Simulation summary

When V_O in a TaC(001)/m-HfO$_{2}$(001)/TaC(001) stack (in the m-HfO$_{2}$ dielectric, 4.6 Å from the terminating plane of the electrode at interface 1, first shell of 3 Hf, density per area 7.5×10¹³ cm⁻²) is calculated with DFT-HSE06 (remark: one site in one model; not checked against measurements), the E^f at E$_{F}$ of the metal electrode, vs. O$_{2}$ molecules is 6.40 eV, the ΔE$_{scav}$ for O from this site to an interstitial position in the bulk-like part of the electrode (< 0 favourable) is 7.88 eV, the O scavenging energy, site to pre-existing electrode C vacancy (negative if favorable) is 4.11 eV and the ΔE$_{seg}$ of O from this site to the nearer interface (negative = favourable) is 2.78 eV. We ran CCSD(T)//ωB97X-D3(BJ) on the gas-phase DEA pathway from SeO$_{2}$(OH)$_{2}$ to O plus a SeO(OH)$_{2}$⁻ ion consisting of weakly bound subunits (remark: not checked against measurements) and found that its thermochemical onset at 0 K is 0.71 eV. We ran rev-vdW-DF2//r2SCAN+rVV10 on HCl on the 2×1 reconstructed Si(100) surface terminated by one Br per dimer atom (molecular adsorbate, areal density 0.85 nm⁻²) (remark: not checked against measurements) and found that its ΔE$_{ads}$ (negative means binding) is -0.16 eV. When the gas-phase dissociative ionization e⁻ + TiOI2 → TiOI⁺ + I + 2 e⁻ is calculated with r2SCAN-D4//ωB97X-D3(BJ) (remark: not checked against measurements; includes a large, rough spin-orbit shift), the thermochemical onset at 0 K is 10.92 eV. We ran r2SCAN+rVV10 on hexagonal wurtzite AlN containing yttrium on 8.33% of cation sites, arranged as whole columns along [0001] (σ = 0, Al$_{44}$Y$_{4}$N$_{48}$ supercell) (remark: this method missed its lab check) and found that its kt² is 7.0 %. We ran harmonic transition-state theory on RPBE//rev-vdW-DF2 on the step Si$_{3}$H$_{8}$* + F* → SiH$_{3}$SiH$_{2}$SiH$_{2}$* + HF* on Mo$_{3}$Si(110) with Si termination and found that its log10 of the forward rate constant in s⁻¹ at 200 °C, per site at unit coverages is -3.6, its log10 of the forward rate constant in s⁻¹ at 300 °C, per site at unit coverages is -0.6 and its log10 of the forward rate constant in s⁻¹ at 400 °C, per site at unit coverages is 1.5. When W$_{5}$Si$_{3}$ (I4/mcm) (orientation-averaged, single crystal, diffuse surface scattering (p = 0)) is calculated with r2SCAN + a Boltzmann size-effect model (remark: not checked against measurements; its bulk resistivity comes from a calculation that missed its lab check), the electrical resistivity as a 5 nm thin film at 295 K is 63.6 micro-ohm cm, the electrical resistivity as a 10 nm thin film at 295 K is 55.4 micro-ohm cm, the electrical resistivity as a 20 nm thin film at 295 K is 51.4 micro-ohm cm and the electrical resistivity as a 50 nm thin film at 295 K is 49.3 micro-ohm cm. We ran rev-vdW-DF2 on the reaction RuH(PF2)(PF3)* → Ru(PF2)(PF3)* + H* on Ru(0001) (remark: this method missed its lab check) and found that its activation energy from the adsorbed reactant is 0.22 eV. We ran ωB97M(2)//ωB97M-V on the gas-phase reaction Sc(acac)3 → Sc(CH3C(O)CHC(CH2)O)(acac) + Hacac (Hacac: acetylacetone (enol), acac: acetylacetonate) (remark: the same calculation in ωB97M-V missed its lab check on main-group barriers; the saddle lies below the separated products) and found that its activation enthalpy at 298 K (one step) is 181.3 kJ mol⁻¹. We ran HSE06 on r2SCAN geometries on an O atom (bonded to 2 In and 2 Zn; 3.80 Å from the defect) at an O vacancy (charge +2; the missing O was bonded to 1 In, 1 Ga and 1 Zn; nearest metals In at 2.6 Å, Zn at 2.7 Å, Zn at 2.8 Å, Ga at 2.9 Å and In at 3.1 Å) in amorphous InGaZnO$_{4}$ generated with a cooling rate of 270 K/ps (remark: such values missed their lab check; a learned potential made the glass; includes a lasting rearrangement of the glass) and found that its C_Q(¹⁷O) is 2.84 MHz. When one fluorine atom captured by a single vacancy in Ir (Fm$\bar{3}$m) (F at a site neighboring 9 Ir) is calculated with DFT-r2SCAN, the lowest of the three local vibrational mode energies of F (host atoms fixed) is 23 meV, the ħω_2 of F in the frozen host (ω$_{1}$ ≤ ω$_{2}$ ≤ ω$_{3}$) is 23 meV and the energy of the highest of the three local vibrational modes of F in a frozen host lattice is 31 meV. When one additional N atom incorporated in an amorphous TiSi matrix (in one cell, at the most stable site, with nearby atoms Si 1.84, Ti 2.01, Ti 2.05, Ti 2.13, Ti 2.18, Ti 2.51 Å away, without zero-point energy) is calculated with DFT-r2SCAN (remark: not checked against measurements; a site's energy may be too low, if the glass itself settled; a learned potential made the glass), the energy of solution per solute atom at the most favorable site with respect to gas-phase N$_{2}$ is -2.00 eV. When gaseous V(OH)2⁻ (triplet, anion of: dihydroxovanadium) is calculated with B2GP-PLYP-D3(BJ)//ωB97X-D3(BJ) (remark: the singlet is spin-contaminated, so the true gap is probably about twice this; a ground state's spin is unsure), the S–T gap E$_{singlet}$ − E$_{triplet}$ (without ZPVE) is 0.27 eV. We ran ωB97M-V//ωB97X-D3(BJ) on gaseous Mo(NtBu)Me (name: (tert-butylimido)(methyl)molybdenum) and found that its Mo 5s weight in the excess-electron MO of the relaxed anion is 60 %, its Mo 4d weight in the excess-electron MO of the relaxed anion is 34 % and its excess-electron orbital RMS radius (optimised anion) is 2.2 Å. We ran PBEsol on r2SCAN geometries on an Ru atom dissolved interstitially in amorphous Ta$_{2}$N (optimized from starting points in the largest free-volume pockets, avg. over sites) (remark: the same calculation in r2SCAN missed its lab check; a learned potential made the glass; other atoms move most in some hops; the glass settled further at some sites; single hops understate the barrier to diffusion) and found that its activation energy of the lowest-barrier elementary jump is 1.61 eV and its solution energy at the easiest hop's saddle against bulk Ru is 1.66 eV. We ran harmonic transition-state theory on RPBE//rev-vdW-DF2 on the surface reaction CH$_{3}$CHCH* → CH$_{3}$CCH* + H* on the Al-terminated γ-TiAl(110) surface (remark: the saddle is mainly another motion than the bond's breaking) and found that its log10 of the forward rate constant in s⁻¹ at 200 °C is 6.1, its log10 of the forward rate constant in s⁻¹ at 300 °C is 7.3, its log10 of the forward rate constant in s⁻¹ at 400 °C is 8.1 and its log₁₀(k_−1/s⁻¹), reverse step, per site with θ = 1 for each reacting adsorbate, T = 300 °C is 2.9. We ran r2SCAN on HSE06 geometries on the v$_{O}$–Ge$_{Al}$ pair in corundum (Al$_{2}$O$_{3}$) (charge -2, spin 1/2, about C1 symmetry, nucleus: O with 3 Al at 1.76 to 1.83 Å, 2.64 Å from the atom with the most spin) (remark: in a test radical the isotropic part was over 25% off the all-electron value) and found that its isotropic ¹⁷O hyperfine constant A$_{iso}$ is -58.4 MHz and its ¹⁷O axial hyperfine parameter b with A∥ = a + 2b is -8.49 MHz. When an isolated pair of neutral S and Ti atoms (lowest electronic state found, relative to the separate atoms) is calculated with scalar-relativistic PBE0 (remark: not checked against measurements), the interaction potential at an internuclear distance of 0.45 Å is 1040.2 eV, the interaction potential at an internuclear distance of 0.5 Å is 779.6 eV, the interaction potential at an internuclear distance of 0.6 Å is 466.6 eV, the interaction potential at an internuclear distance of 0.7 Å is 298.0 eV, the interaction potential at an internuclear distance of 0.8 Å is 186.3 eV and the interaction potential at an internuclear distance of 0.9 Å is 113.3 eV. When an In atom (bonded to 6 O; 3.57 Å from the defect) at an O vacancy holding one H (charge +1; as H on metal; the missing O was bonded to 1 In and 2 Ga; nearest metals Ga at 2.0 Å, In at 2.0 Å, Ga at 2.4 Å, Ga at 3.5 Å and Zn at 3.5 Å) in amorphous 2:3:1 indium-gallium-zinc oxide is calculated with DFT-r2SCAN (remark: not checked against measurements; a learned potential made the glass; without the cell's charged background, about 0.2 eV higher per unit of positive charge; with the core hole its sign may differ), the In 1s XPS binding energy shift (initial-state approximation) referenced to the mean of all In sites in the defect-free film is -0.12 eV and the initial-state indium 1s core-electron binding energy minus that of the same atom without the defect is -0.06 eV. We ran rev-vdW-DF2 on an ordered monolayer of the amine C4H11N (R-NH2 → RNH2*, R = butyl) on bare Mo(110) surface (4.09 molecules/nm², 2 per cell) and found that its gauche defect count of the molecular tails is 0 per cell, its average number of bonds formed with the substrate is 1 per molecule and its average N–Mo bond length (molecule–surface) is 2.33 Å. We ran LC-ωPBE-D3(BJ)/SMD//B3LYP-D4 with no outer waters on the aqueous conversion of [Hf(C2H3O2)(OH)(H2O)4]²⁺ (pentagonal bipyramidal, singlet, ligand bound by 2 carboxyl O) to [Hf(C2H3O2)(OH)(H2O)5]²⁺ (dodecahedral, singlet, ligand bound by 2 carboxyl O) (balanced by liquid water; ligand, in any protonation state: acetate) (remark: not checked against measurements) and found that its standard-state Gibbs free energy change (25 °C) is 13.8 kJ mol⁻¹. When the gas-phase reaction GeMe3(NMe2) → GeHMe3 + MeN=CH2 is calculated with CCSD(T)//PBE0-D3(BJ) (remark: not checked against measurements), the enthalpy of activation at 298 K (one step) is 339.9 kJ mol⁻¹. We ran r2SCAN+rVV10 on a C atom (in CO; bonded to O, and to 3 Co of the surface) of the adsorbed product of the step Ru(dmbd)(CO)3 → Ru(dmbd)(CO)2* + CO* (dmbd = 2,3-dimethylbutadiene) on clean Co(0001) surface (1.19 nm⁻² coverage) (remark: the product may have lower forms) and found that its C-O bond distance is 1.19 Å, its d(C–Co_surf) is 1.96 Å and its Δz above the uppermost heavy atom of the adsorbate-free surface is 1.4 Å. We ran RPBE//rev-vdW-DF2 on the reaction CH3C(CH3)C(CH3)CH3* → CH3C(CH2)C(CH3)CH3* + H* on Ru/Si-terminated CsCl-type RuSi(110) and found that its saddle-point energy with respect to the gaseous reactant is 1.74 eV.